We ran HSE on rhombohedral C1 Ga1 Hf2 (R3̄m, rhombohedral) (-1.5% [112̄0] uniaxial strain) and found that its density of states within about 0.2 eV of the Fermi energy is 0.229 states/eV per atom, its mean carrier speed at the Fermi energy is 6.624 10⁵ m/s, its E(ε) − E(0) is 2.983 meV per atom and its uniaxial stress (+ tensile, − compressive) is -3.991 GPa.

We ran HSEsol on BaPtZn2Ga (I4mm) and found that its density of states within about 0.2 eV of the Fermi energy is 0.362 states/eV per atom.

When tetragonal Sn1 Ti2 (I4/mmm, tetragonal) (constrained to the Hf₂Sn lattice) is calculated with r²SCAN, the density of states within about 0.2 eV of the Fermi energy is 1.305 states/eV per atom and the mean carrier speed at the Fermi energy is 1.702 10⁵ m/s.

We ran r²SCAN+SOC on tetragonal Al1 Au1 Ca1 (P4/nmm, tetragonal) and found that its density of states within about 0.2 eV of the Fermi energy is 0.478 states/eV per atom.